| formula | space group | case | theory | remark | Ta 4f XPS chemical shift vs. Ta on the Hf site (q = +1) [eV] |
|---|---|---|---|---|---|
| HfZrO4 (hafnium zirconate) | #7 | Ga_Hf–Ta_Hf complex, polar orthorhombic phase, Hf and Zr in alternate (001) planes, charge 0, atom: Ta with 7 O at 1.93 to 2.24 Å, part of the defect | HSE06 ΔSCF on r2SCAN geometries | such values missed their lab check, which had only other elements; the frozen core may make Ta's shifts 10 to 20% too large | -0.35 |